Relaxed structures from a DFT study of an O vacancy holding one H in amorphous In-Ti oxide (In:Ti = 5:1)

They can include metastable forms and reference structures, such as a clean host or a free molecule. Learned potentials proposed many of the starting structures, and made any amorphous part.

A periodic cell (HIn50O94Ti10, charge -1), relaxed in HSE06:
155
Lattice="12.7301 0 0 0 12.7301 0 0 0 12.7301" pbc="T T T"
In 0.712 2.334 0.03
In 1.836 5.418 0.108
O 0.831 9.178 0.237
O 3.648 4.031 0.329
In 2.801 8.613 0.576
O 5.002 9.071 0.594
Ti 7.532 12.011 0.64
O 12.688 6.074 0.668
O 5.678 11.697 0.749
O 10.186 4.075 0.906
O 8.67 10.634 0.948
O 0.028 0.654 0.99
In 6.687 7.939 1.03
O 5.802 1.853 1.141
O 8.275 6.454 1.115
In 12.211 7.958 1.163
In 3.759 2.082 1.315
In 4.774 5.44 1.478
O 2.925 6.616 1.546
O 0.87 3.701 1.622
In 8.31 4.391 1.671
O 10.405 0.189 1.861
In 11.758 4.72 1.947
In 10.516 10.786 2.033
O 3.285 0.178 2.094
In 4.147 11.033 2.054
O 6.323 4.271 2.313
O 10.731 8.77 2.311
O 2.736 9.593 2.452
O 7.621 12.545 2.515
O 7.673 8.87 2.616
Ti 12.226 0.354 2.735
O 8.556 2.427 2.704
O 5.77 6.973 2.723
O 12.471 11.303 2.91
In 9.079 7.434 2.951
O 10.856 6.248 3.134
In 6.547 2.131 3.167
O 0.702 7.917 3.213
O 2.957 2.705 3.283
Ti 9.175 0.819 3.367
In 2.572 6.671 3.619
O 5.371 10.396 3.568
In 7.421 10.708 3.622
O 0.749 1.218 3.723
O 4.235 5.242 3.68
O 8.314 5.489 3.748
In 0.948 3.341 3.848
O 11.56 3.663 3.787
In 1.182 9.957 3.775
O 9.485 11.13 3.901
In 2.777 0.653 4.01
O 10.908 0.927 4.148
Ti 6.375 5.442 4.058
In 5.397 8.43 4.321
O 5.07 1.399 4.434
O 1.307 5.317 4.516
In 11.845 7.57 4.516
In 4.226 3.468 4.795
In 10.127 4.948 4.759
O 2.26 11.454 4.809
O 8.27 0.997 4.896
O 6.289 3.836 4.858
O 3.376 8.095 4.89
O 9.709 7.997 5.064
O 7.149 9.357 5.254
O 12.326 9.52 5.287
O 6.111 6.686 5.373
In 10.251 10.082 5.518
In 11.257 2.121 5.824
O 11.531 6.092 5.938
O 3.06 0.948 6.072
O 0.413 3.011 6.077
O 6.544 11.79 6.206
O 9.986 3.676 6.329
In 5.052 0.447 6.414
O 3.104 3.779 6.431
In 0.643 5.317 6.496
Ti 2.288 11.675 6.683
In 8.266 0.285 6.808
O 8.331 5.953 6.912
Ti 6.801 10.037 6.877
O 8.95 10.985 6.879
In 3.131 8.113 6.967
Ti 9.358 7.598 7.067
O 5.141 9.189 7.095
O 1.894 9.963 7.165
O 10.302 1.023 7.313
O 10.65 8.886 7.31
O 1.065 0.039 7.379
In 1.905 2.171 7.433
O 4.1 6.284 7.395
O 1.136 7.317 7.4
In 6.304 6.373 7.459
In 12.697 9.2 7.65
O 3.873 11.758 7.621
O 7.853 8.484 7.698
O 6.266 1.432 7.755
O 5.591 4.355 7.895
Ti 3.566 4.642 8.064
In 9.495 4.68 8.114
O 1.53 4.678 8.24
O 11.88 10.993 8.434
O 10.19 6.667 8.48
O 3.488 2.802 8.834
Ti 6.281 2.97 8.771
O 8.058 3.276 8.841
O 6.558 10.662 8.823
In 9.879 11.157 8.796
O 8.444 0.035 8.925
In 4.412 10.185 8.946
O 0.663 1.974 9.148
O 3.257 8.34 9.132
In 12.709 0.008 9.189
In 9.785 1.693 9.254
O 10.829 3.603 9.366
O 6.497 6.817 9.579
In 0.168 3.891 9.735
In 1.569 7.132 9.664
O 0.002 8.617 9.767
In 7.29 8.863 9.832
O 3.586 5.299 9.903
O 9.265 9.635 10.009
In 6.659 12.511 10.091
O 10.851 0.108 10.224
O 0.006 5.894 10.271
In 11.044 7.071 10.33
O 5.6 3.061 10.522
In 4.58 7.027 10.629
O 4.47 11.639 10.572
O 5.275 9.077 10.676
O 0.977 11.7 10.738
H 9.118 2.184 10.934
In 3.521 3.351 10.891
O 9.545 5.653 10.914
O 1.46 3.835 11.442
In 12.581 10.005 11.363
In 9.957 3.731 11.608
O 7.052 10.972 11.633
In 2.728 12.285 11.586
In 7.664 6.015 11.678
O 2.614 7.144 11.653
O 7.788 8.188 11.837
O 11.569 2.324 11.866
In 6.816 2.066 11.989
O 11.053 8.308 12.008
Ti 5.244 10.442 12.038
In 9.383 9.566 12.053
O 2.746 1.532 12.177
O 7.806 3.91 12.316
In 10.759 0.412 12.398
O 5.67 6.345 12.426
O 11.054 11.003 12.496
O 8.503 0.581 12.592
O 3.346 10.688 12.672

A periodic cell (In50O95Ti10), relaxed in r2SCAN:
155
Lattice="12.7301 0 0 0 12.7301 0 0 0 12.7301" pbc="T T T"
In 0.95 2.416 0.18
O 4.501 3.567 0.166
In 2.731 8.578 0.407
O 4.936 8.924 0.547
O 12.461 6.21 0.644
O 8.588 11.263 0.719
Ti 7.149 12.451 0.798
O 12.708 0.764 0.938
O 5.708 11.431 0.866
O 10.258 4 1
In 6.702 7.93 1.046
In 12.081 8.152 1.064
O 8.365 6.521 1.164
O 2.866 6.485 1.322
O 6.062 1.556 1.443
In 3.977 1.885 1.387
In 4.768 5.369 1.406
O 0.931 3.863 1.68
In 8.406 4.466 1.758
O 10.368 0.37 1.864
In 10.355 10.928 1.919
In 11.783 4.808 2.019
O 3.303 0.046 2.09
In 4.065 10.856 2.063
O 6.377 4.281 2.279
O 10.687 8.925 2.319
O 7.844 9.097 2.346
O 2.613 9.457 2.345
Ti 12.187 0.394 2.738
O 7.576 12.7 2.688
O 8.652 2.508 2.806
O 5.841 7.009 2.775
O 12.413 11.343 2.836
In 9.086 7.544 2.974
O 0.628 7.881 3.131
O 2.999 2.649 3.204
O 10.802 6.268 3.195
Ti 9.244 0.882 3.444
In 2.483 6.65 3.432
In 6.693 2.105 3.52
O 4.18 5.245 3.547
O 5.31 10.333 3.602
In 7.355 10.754 3.577
O 0.774 1.234 3.679
In 1.081 9.929 3.702
In 0.945 3.344 3.836
O 11.564 3.656 3.809
O 8.304 5.515 3.802
O 9.435 11.236 3.872
In 2.792 0.619 3.997
Ti 6.396 5.471 4.005
O 10.953 0.874 4.266
In 5.34 8.406 4.439
O 5.001 1.363 4.523
O 1.28 5.319 4.501
In 11.879 7.502 4.561
O 2.226 11.401 4.724
In 4.174 3.509 4.751
O 6.244 3.818 4.849
In 10.111 4.894 4.816
O 3.285 8.029 4.781
O 8.249 1.162 4.993
O 9.726 7.997 5.066
O 7.259 9.292 5.134
O 12.297 9.509 5.252
O 6.097 6.631 5.397
In 10.208 10.087 5.428
In 11.274 2.026 5.991
O 11.501 6.049 6.008
O 2.977 0.874 6.084
O 0.414 3.012 6.144
O 6.545 11.735 6.086
In 4.994 0.333 6.419
O 9.992 3.592 6.389
O 3.048 3.817 6.417
In 0.665 5.233 6.522
Ti 2.163 11.631 6.601
In 3.097 8.044 6.84
O 5.119 9.158 6.831
Ti 6.817 9.974 6.761
In 8.216 0.289 6.851
O 8.417 5.88 6.919
O 8.947 11.007 6.865
Ti 9.43 7.56 7.081
O 1.818 9.917 7.079
O 1.103 7.263 7.239
O 0.831 12.685 7.213
O 10.621 8.976 7.302
O 10.282 0.878 7.442
In 1.958 2.153 7.409
O 4.168 6.263 7.413
In 6.396 6.332 7.466
O 7.838 8.404 7.639
In 12.674 9.107 7.644
O 3.764 11.71 7.605
O 6.307 1.279 7.736
O 5.688 4.293 7.868
Ti 3.668 4.62 8.081
In 9.577 4.646 8.18
O 1.602 4.846 8.409
O 10.281 6.674 8.507
Ti 6.362 2.856 8.709
O 6.461 10.56 8.68
In 9.953 11.191 8.733
O 3.587 2.732 8.765
In 4.336 10.109 8.842
O 8.139 3.158 8.901
O 3.201 8.312 8.949
O 11.987 10.756 8.865
O 8.363 0.001 9.038
O 0.848 1.929 9.157
In 0.063 12.719 9.155
In 9.72 1.642 9.439
O 10.849 3.516 9.401
In 1.584 6.936 9.46
O 6.595 6.771 9.603
O 0.014 8.366 9.696
In 7.284 8.855 9.791
O 3.857 5.135 9.926
O 9.196 9.735 9.948
In 0.196 3.726 9.97
In 6.64 12.274 10.07
O 10.981 0.096 10.153
O 5.714 2.644 10.429
In 11.128 7.04 10.411
O 4.573 11.679 10.505
O 0.115 5.768 10.582
In 4.649 6.922 10.639
O 5.152 8.978 10.575
O 1.058 11.694 10.696
In 3.663 3.189 10.859
O 9.646 5.622 10.902
In 12.462 10.035 11.11
O 2.627 7.162 11.439
O 6.955 10.695 11.44
In 2.788 12.264 11.537
O 9.395 1.785 11.572
O 1.795 3.862 11.556
O 12.026 2.653 11.689
In 10.1 3.736 11.701
In 7.788 6.119 11.674
O 7.791 8.232 11.838
O 6.936 0.614 11.903
O 10.922 8.492 11.92
In 9.213 9.847 12.004
Ti 5.243 10.259 11.978
O 2.869 1.469 12.236
In 10.974 0.57 12.296
In 6.535 2.628 12.364
O 7.883 4.116 12.36
O 5.721 6.322 12.439
In 1.497 5.685 12.507
O 11.05 11.122 12.463
O 3.373 10.639 12.597
O 0.785 9.151 12.722

A periodic cell (HIn50O94Ti10, charge +1), relaxed in r2SCAN:
155
Lattice="12.7301 0 0 0 12.7301 0 0 0 12.7301" pbc="T T T"
In 6.302 2.939 0.055
In 0.903 2.467 0.22
O 4.252 3.706 0.291
In 2.787 8.648 0.421
O 4.946 9.12 0.563
Ti 7.301 12.292 0.633
O 12.468 6.16 0.663
O 8.629 11.05 0.658
O 10.264 3.953 0.909
O 5.644 11.621 0.866
In 6.662 7.998 1
O 0.176 0.717 1.082
O 8.384 6.592 1.1
In 12.152 8.11 1.089
O 2.811 6.565 1.348
In 4.691 5.523 1.385
In 3.747 1.94 1.505
O 5.786 1.677 1.633
In 8.461 4.539 1.74
O 10.433 0.333 1.825
O 0.9 3.82 1.775
In 10.403 10.912 1.931
In 11.745 4.755 2.019
O 6.377 4.436 2.079
In 4.079 10.948 2.097
O 3.182 0.066 2.215
O 10.659 8.893 2.211
O 2.634 9.531 2.34
O 7.79 9.078 2.368
O 7.653 12.644 2.492
O 8.589 2.53 2.744
O 5.741 7.081 2.715
Ti 12.21 0.367 2.826
In 9.092 7.571 2.947
O 12.406 11.311 2.933
O 0.619 7.89 3.099
O 10.786 6.241 3.182
Ti 9.257 0.915 3.28
O 2.912 2.653 3.374
O 4.16 5.248 3.547
In 2.458 6.644 3.464
In 7.387 10.768 3.541
In 6.653 2.011 3.569
O 5.329 10.424 3.638
O 8.265 5.567 3.727
In 1.128 9.907 3.734
O 0.715 1.213 3.855
In 0.904 3.357 3.924
O 11.511 3.658 3.871
Ti 6.341 5.506 3.896
O 9.459 11.191 3.852
In 2.745 0.612 4.14
O 10.883 0.905 4.239
In 5.317 8.461 4.409
O 1.198 5.38 4.547
In 11.914 7.433 4.556
O 4.971 1.368 4.685
O 6.253 3.827 4.708
In 4.19 3.533 4.793
In 10.013 4.933 4.825
O 3.252 8.072 4.767
O 2.235 11.355 4.81
O 8.18 1.07 4.865
O 9.764 8.006 5.032
O 7.264 9.331 5.111
O 6.089 6.644 5.311
O 12.371 9.436 5.285
In 10.301 10.068 5.399
In 11.255 2.127 5.92
O 11.431 6.051 6.05
O 2.931 0.827 6.226
O 0.415 3.038 6.177
O 6.601 11.794 6.24
O 9.82 3.556 6.314
In 4.987 0.333 6.538
O 3.073 3.789 6.462
In 0.597 5.231 6.58
In 8.413 0.244 6.714
Ti 6.82 9.956 6.738
Ti 2.157 11.579 6.666
O 8.406 5.903 6.849
In 3.127 8.009 6.838
O 5.131 9.134 6.789
O 9.079 10.993 6.835
Ti 9.465 7.569 7.054
O 1.891 9.85 7.225
O 0.751 12.524 7.231
O 4.189 6.227 7.341
O 1.149 7.219 7.27
O 10.67 8.952 7.307
O 10.387 0.909 7.412
In 6.389 6.31 7.394
In 1.976 2.204 7.466
O 7.878 8.445 7.596
O 3.786 11.657 7.636
In 12.708 9.069 7.664
O 5.669 4.285 7.942
Ti 3.683 4.621 8.11
In 9.526 4.647 8.136
O 6 1.175 8.191
O 1.587 4.766 8.411
O 10.222 6.675 8.513
O 6.446 10.502 8.67
In 9.94 11.195 8.764
O 8.375 0.06 8.905
O 3.643 2.78 8.865
Ti 6.24 2.878 8.928
O 8.035 3.173 8.852
In 4.317 10.064 8.856
O 11.024 3.514 9.048
O 3.346 8.2 8.999
O 11.992 10.708 8.989
In 12.676 0.008 9.112
O 0.922 1.849 9.203
In 9.731 1.75 9.355
O 6.555 6.82 9.525
In 1.651 6.856 9.467
O 0.079 8.289 9.676
In 7.302 8.826 9.73
In 6.473 12.36 9.667
In 0.188 3.68 9.944
O 3.757 5.234 9.939
O 9.129 9.8 9.985
O 10.838 0.116 10.169
In 11.151 6.893 10.385
O 4.428 11.757 10.419
O 0.153 5.728 10.58
In 4.654 7.035 10.593
O 5.709 2.736 10.712
O 5.253 9.139 10.652
O 9.631 5.492 10.845
In 3.614 3.266 10.939
O 0.719 11.975 10.999
In 12.51 9.909 11.073
O 2.653 7.225 11.469
O 6.829 11.388 11.491
In 2.668 12.368 11.485
In 9.893 3.487 11.648
O 1.703 3.879 11.576
O 12 2.365 11.651
In 7.835 6.148 11.687
H 8.396 1.378 11.822
O 7.756 8.312 11.803
O 11.002 8.358 11.868
In 9.371 9.671 12.01
Ti 5.181 10.516 11.97
In 11.607 0.255 12.169
O 2.835 1.526 12.279
O 7.63 1.177 12.4
O 7.865 4.134 12.36
O 5.719 6.408 12.392
In 1.504 5.747 12.483
O 3.33 10.758 12.539
O 11.148 10.964 12.504
O 0.822 9.13 12.716

A periodic cell (HIn50O94Ti10, charge +1), relaxed in HSE06:
155
Lattice="12.7301 0 0 0 12.7301 0 0 0 12.7301" pbc="T T T"
In 6.295 2.93 0.084
In 0.899 2.465 0.211
O 4.258 3.708 0.306
In 2.791 8.657 0.438
O 4.942 9.124 0.564
O 8.639 11.012 0.625
Ti 7.317 12.242 0.617
O 12.505 6.163 0.652
O 10.257 3.957 0.91
O 5.664 11.601 0.881
In 6.65 8.004 1.006
O 0.138 0.727 1.066
O 8.379 6.587 1.129
In 12.168 8.1 1.079
O 2.819 6.566 1.349
In 4.698 5.536 1.378
In 3.74 1.948 1.536
O 5.766 1.742 1.705
O 10.413 0.322 1.843
O 0.883 3.797 1.765
In 8.466 4.521 1.766
In 10.406 10.917 1.91
In 11.751 4.767 1.984
O 6.39 4.495 2.084
O 10.64 8.895 2.119
In 4.093 10.955 2.121
O 3.225 0.075 2.268
O 2.627 9.562 2.336
O 7.784 9.055 2.377
O 7.666 12.611 2.462
O 5.743 7.089 2.716
Ti 12.188 0.38 2.807
O 8.569 2.506 2.762
In 9.106 7.576 2.939
O 12.397 11.336 2.905
O 0.627 7.892 3.101
O 10.809 6.274 3.151
Ti 9.244 0.906 3.269
O 2.91 2.647 3.394
O 4.179 5.247 3.531
In 2.474 6.642 3.463
In 7.407 10.749 3.526
In 6.643 1.986 3.628
O 5.352 10.402 3.631
O 8.282 5.565 3.728
In 1.107 9.931 3.703
O 0.707 1.213 3.815
O 11.522 3.696 3.83
O 9.475 11.152 3.833
In 0.895 3.351 3.9
Ti 6.349 5.502 3.873
In 2.725 0.617 4.17
O 10.87 0.95 4.217
In 5.336 8.45 4.408
O 1.276 5.338 4.545
In 11.91 7.465 4.549
O 6.245 3.831 4.687
O 8.16 1.005 4.85
O 4.964 1.376 4.76
In 4.187 3.551 4.784
In 10.059 4.967 4.78
O 3.287 8.04 4.768
O 2.214 11.354 4.804
O 9.761 8.006 5.028
O 7.267 9.378 5.137
O 12.36 9.451 5.231
O 6.095 6.631 5.295
In 10.317 10.067 5.399
In 11.234 2.164 5.906
O 11.486 6.045 6
O 0.408 3.035 6.141
O 2.895 0.795 6.259
O 9.818 3.613 6.261
O 6.605 11.803 6.349
O 3.117 3.749 6.476
In 0.622 5.231 6.549
In 4.969 0.332 6.595
In 8.444 0.237 6.716
Ti 2.143 11.545 6.653
In 3.126 7.997 6.832
O 5.135 9.111 6.78
Ti 6.773 9.948 6.756
O 9.228 11.058 6.849
O 8.37 5.954 6.894
Ti 9.437 7.597 7.07
O 1.875 9.815 7.188
O 0.716 12.414 7.222
O 4.148 6.194 7.324
O 1.164 7.199 7.285
O 10.713 8.901 7.281
O 10.342 1.011 7.399
In 1.967 2.227 7.449
In 6.336 6.277 7.377
O 7.925 8.537 7.603
O 3.764 11.614 7.628
In 12.72 9.047 7.693
O 5.642 4.275 7.984
Ti 3.658 4.606 8.122
In 9.515 4.649 8.089
O 5.944 1.178 8.271
O 1.58 4.73 8.372
O 10.194 6.67 8.515
O 6.408 10.476 8.693
O 8.02 3.185 8.831
In 9.947 11.213 8.81
O 8.377 0.07 8.909
O 3.599 2.803 8.907
In 4.295 10.064 8.89
Ti 6.245 2.887 8.958
O 11.018 3.552 9.017
O 3.347 8.207 8.988
O 11.989 10.672 9.033
O 0.876 1.841 9.135
In 12.705 12.702 9.097
In 9.738 1.778 9.367
O 6.481 6.886 9.443
In 1.676 6.84 9.459
O 0.109 8.264 9.682
In 7.29 8.822 9.74
In 6.487 12.335 9.655
In 0.175 3.659 9.928
O 3.705 5.275 9.934
O 9.083 9.842 10.007
O 10.866 0.125 10.119
In 11.166 6.857 10.363
O 4.401 11.741 10.43
O 0.174 5.71 10.549
In 4.658 7.045 10.592
O 5.712 2.794 10.733
O 5.236 9.149 10.687
O 9.647 5.503 10.914
In 3.622 3.305 10.96
O 0.75 11.977 10.985
In 12.519 9.883 11.072
O 2.664 7.243 11.479
O 6.794 11.407 11.494
In 2.679 12.377 11.511
O 12.04 2.342 11.618
O 1.707 3.882 11.58
In 9.857 3.471 11.654
In 7.881 6.144 11.778
O 7.769 8.289 11.802
O 11.024 8.34 11.83
H 8.365 1.37 11.87
In 9.398 9.63 12.006
Ti 5.161 10.524 11.979
In 11.658 0.238 12.108
O 2.83 1.526 12.317
O 7.599 1.159 12.434
O 7.853 4.125 12.405
O 5.733 6.414 12.384
In 1.524 5.757 12.456
O 11.158 10.971 12.468
O 3.339 10.78 12.569
O 0.829 9.129 12.718

A periodic cell (HIn50O94Ti10, charge +1), relaxed in r2SCAN:
155
Lattice="12.7301 0 0 0 12.7301 0 0 0 12.7301" pbc="T T T"
In 0.961 2.461 0.213
O 4.4 3.618 0.205
In 2.751 8.583 0.425
O 12.406 6.173 0.601
O 4.939 9.002 0.583
Ti 7.246 12.275 0.669
O 8.657 11.051 0.771
O 5.581 11.596 0.829
O 10.22 3.941 0.904
In 6.686 7.922 1.008
O 0.177 0.754 1.102
O 8.378 6.509 1.102
In 12.097 8.114 1.085
O 2.828 6.514 1.336
In 4.724 5.429 1.369
O 5.909 1.597 1.54
In 3.864 1.905 1.456
O 0.903 3.891 1.701
In 8.392 4.456 1.733
O 10.444 0.344 1.884
In 11.716 4.773 1.974
In 10.414 10.911 1.964
O 3.176 0.048 2.118
In 4.052 10.912 2.091
O 6.359 4.376 2.19
O 10.671 8.891 2.296
O 2.607 9.501 2.339
O 7.762 9.023 2.408
O 7.636 12.64 2.538
O 5.761 7.021 2.725
Ti 12.19 0.386 2.847
O 8.612 2.498 2.766
O 12.419 11.331 2.937
In 9.076 7.533 2.97
O 0.622 7.871 3.116
O 10.781 6.251 3.178
O 2.913 2.654 3.26
Ti 9.249 0.876 3.37
In 6.667 2.017 3.535
O 4.15 5.23 3.544
In 2.477 6.643 3.468
O 5.319 10.382 3.609
In 7.377 10.753 3.568
O 8.27 5.534 3.748
In 1.108 9.901 3.744
O 0.714 1.252 3.847
O 11.515 3.663 3.79
In 0.894 3.378 3.871
Ti 6.35 5.46 3.935
O 9.444 11.212 3.88
In 2.726 0.613 4.041
O 10.895 0.899 4.306
In 5.343 8.424 4.388
O 4.936 1.328 4.529
O 1.232 5.357 4.546
In 11.874 7.472 4.55
In 4.165 3.492 4.746
O 6.232 3.788 4.754
In 10.046 4.895 4.797
O 3.275 8.076 4.785
O 2.227 11.381 4.788
O 8.173 1.073 4.912
O 9.741 8.02 5.07
O 7.233 9.316 5.153
O 6.073 6.635 5.342
O 12.325 9.463 5.28
In 10.237 10.11 5.449
In 11.223 2.084 6.026
O 11.441 6.039 6.024
O 2.938 0.857 6.132
O 6.544 11.748 6.126
O 0.369 3.051 6.173
O 9.799 3.553 6.315
In 4.956 0.282 6.399
O 3.042 3.794 6.419
In 0.604 5.247 6.568
Ti 2.13 11.636 6.65
In 8.207 0.327 6.832
Ti 6.827 9.993 6.782
O 8.435 5.933 6.872
In 3.094 8.115 6.855
O 5.129 9.188 6.9
O 8.965 11.058 6.877
Ti 9.448 7.593 7.067
O 1.804 9.92 7.159
O 0.766 12.669 7.232
O 1.117 7.251 7.286
O 10.619 9.043 7.327
In 1.945 2.19 7.383
O 4.134 6.314 7.366
In 6.41 6.348 7.403
O 10.272 0.894 7.473
O 7.874 8.453 7.632
O 6.252 1.357 7.657
O 5.627 4.33 7.728
In 12.658 9.096 7.668
O 3.735 11.718 7.655
Ti 3.654 4.715 8.024
In 9.611 4.695 8.125
O 1.643 4.78 8.4
O 10.277 6.721 8.512
O 3.856 2.726 8.731
Ti 5.834 2.802 8.662
O 6.508 10.622 8.737
In 9.951 11.257 8.745
O 11.117 3.483 8.912
In 4.397 10.142 8.876
O 8.338 0.14 9.03
O 7.899 3.401 8.958
O 3.261 8.31 8.993
O 12.016 10.769 8.975
In 0.039 0.036 9.168
O 1.068 1.884 9.231
In 9.762 1.762 9.426
O 6.556 6.815 9.51
In 1.608 6.947 9.477
O 0.011 8.325 9.692
In 7.31 8.858 9.756
H 7.884 3.648 9.896
In 0.214 3.692 9.929
O 3.895 5.127 9.893
O 9.155 9.85 9.983
In 6.683 12.361 10.134
O 10.909 0.143 10.183
In 11.122 6.909 10.433
O 5.681 2.512 10.528
O 4.577 11.782 10.538
O 0.144 5.737 10.556
In 4.663 6.978 10.582
O 5.228 9.06 10.612
O 9.62 5.426 10.792
In 3.647 3.23 10.903
O 0.78 11.973 11.032
In 12.47 9.934 11.089
O 2.659 7.147 11.438
O 1.75 3.876 11.543
O 12.043 2.382 11.647
O 6.953 10.902 11.633
In 2.744 12.314 11.553
In 9.922 3.429 11.673
In 7.841 6.095 11.685
O 7.793 8.225 11.786
O 10.927 8.39 11.898
O 7.327 0.751 12.002
In 9.282 9.744 12.022
Ti 5.203 10.346 12.018
In 11.634 0.263 12.196
O 2.869 1.512 12.248
O 7.825 4.033 12.309
O 5.733 6.354 12.388
In 6.392 2.626 12.516
In 1.479 5.713 12.503
O 3.309 10.63 12.523
O 11.156 10.986 12.518
O 0.795 9.061 12.689

A periodic cell (HIn50O94Ti10, charge +1), relaxed in HSE06:
155
Lattice="12.7301 0 0 0 12.7301 0 0 0 12.7301" pbc="T T T"
In 0.947 2.461 0.196
O 4.373 3.649 0.231
In 2.754 8.613 0.458
O 12.445 6.165 0.57
O 4.941 9.009 0.583
Ti 7.271 12.186 0.615
O 8.698 10.995 0.721
O 5.579 11.603 0.84
O 10.23 3.921 0.906
In 6.681 7.928 1.012
O 0.127 0.767 1.072
O 8.39 6.505 1.135
In 12.115 8.089 1.075
O 2.827 6.529 1.345
In 4.721 5.467 1.355
In 3.815 1.937 1.492
O 5.84 1.721 1.655
O 0.898 3.867 1.691
In 8.422 4.424 1.769
O 10.415 0.328 1.895
In 11.73 4.782 1.934
In 10.428 10.909 1.94
In 4.062 10.956 2.129
O 3.197 0.077 2.194
O 6.39 4.506 2.158
O 10.678 8.89 2.234
O 2.608 9.558 2.34
O 7.779 9.008 2.395
O 7.64 12.595 2.469
O 5.762 7.058 2.729
Ti 12.169 0.401 2.818
O 8.577 2.459 2.788
O 12.413 11.36 2.898
In 9.094 7.538 2.961
O 10.812 6.282 3.138
O 0.646 7.874 3.118
Ti 9.235 0.851 3.341
O 2.901 2.657 3.3
O 4.172 5.24 3.512
In 2.491 6.637 3.481
In 7.402 10.73 3.529
In 6.646 1.937 3.619
O 5.348 10.372 3.595
O 11.524 3.706 3.744
O 8.3 5.534 3.746
In 1.086 9.933 3.712
O 0.703 1.25 3.797
In 0.879 3.372 3.856
Ti 6.371 5.462 3.885
O 9.457 11.184 3.857
In 2.709 0.631 4.106
O 10.871 0.939 4.272
In 5.356 8.427 4.389
In 11.865 7.517 4.525
O 4.9 1.322 4.646
O 1.304 5.316 4.563
In 4.183 3.52 4.713
O 6.242 3.785 4.689
In 10.096 4.934 4.756
O 3.305 8.052 4.789
O 2.208 11.381 4.787
O 8.132 0.973 4.892
O 9.734 8.026 5.061
O 7.229 9.376 5.165
O 12.304 9.486 5.21
O 6.088 6.63 5.31
In 10.245 10.115 5.45
In 11.187 2.099 5.999
O 11.487 6.062 5.975
O 0.343 3.032 6.111
O 2.852 0.82 6.216
O 9.816 3.611 6.261
O 6.5 11.767 6.278
O 3.138 3.741 6.414
In 4.896 0.299 6.519
In 0.601 5.242 6.548
Ti 2.082 11.589 6.64
In 3.088 8.096 6.849
Ti 6.799 9.993 6.798
In 8.198 0.312 6.85
O 8.419 5.974 6.894
O 5.144 9.169 6.905
O 9.048 11.094 6.888
Ti 9.432 7.611 7.072
O 1.781 9.848 7.108
O 0.646 12.471 7.182
O 4.082 6.275 7.309
O 10.669 8.998 7.296
O 10.189 0.994 7.448
In 1.92 2.285 7.375
In 6.374 6.343 7.361
O 1.145 7.185 7.368
O 7.922 8.516 7.624
In 12.67 9.064 7.712
O 3.67 11.671 7.689
O 6.202 1.364 7.765
O 5.61 4.356 7.795
Ti 3.646 4.699 8.009
In 9.608 4.693 8.076
O 1.613 4.554 8.295
O 10.258 6.707 8.515
Ti 5.839 2.837 8.73
O 3.876 2.771 8.808
O 6.498 10.585 8.769
In 9.948 11.245 8.781
O 7.906 3.432 8.943
O 11.105 3.514 8.901
In 4.398 10.131 8.889
O 3.283 8.316 8.981
O 11.998 10.713 9.028
O 8.341 0.123 9.056
In 0.064 12.702 9.133
O 1.026 1.825 9.16
In 9.771 1.772 9.43
O 6.469 6.891 9.408
In 1.664 6.977 9.518
O 0.049 8.312 9.72
In 7.301 8.837 9.761
In 0.217 3.656 9.893
H 7.918 3.673 9.878
O 3.742 5.236 9.87
O 9.121 9.855 9.999
O 10.935 0.14 10.118
In 6.696 12.312 10.135
In 11.158 6.863 10.408
O 0.201 5.721 10.488
O 4.591 11.801 10.548
O 5.701 2.665 10.59
In 4.674 7.005 10.581
O 5.209 9.084 10.643
In 3.662 3.322 10.932
O 9.65 5.434 10.875
O 0.821 11.972 11.007
In 12.49 9.912 11.101
O 1.746 3.878 11.543
O 2.678 7.192 11.477
In 2.77 12.344 11.55
O 12.077 2.359 11.602
In 9.899 3.405 11.678
O 6.936 10.898 11.666
In 7.905 6.075 11.797
O 7.801 8.194 11.781
O 10.959 8.35 11.872
O 7.266 0.743 12.042
In 9.326 9.672 12.013
Ti 5.176 10.356 12.041
In 11.697 0.237 12.112
O 2.86 1.522 12.285
O 7.831 4.008 12.375
O 5.753 6.36 12.369
In 1.516 5.722 12.485
O 3.312 10.658 12.525
O 11.182 10.987 12.476
In 6.379 2.625 12.588
O 0.801 9.069 12.712
